## Nb8Mn3Fe5 (Pm-3m, No. 221)
HSE06 results
remark: doubtful: it includes the strain energy of another functional's geometry
E_mix (ref. NbMn and NbFe, both Pm-3m): -19.54 meV per atom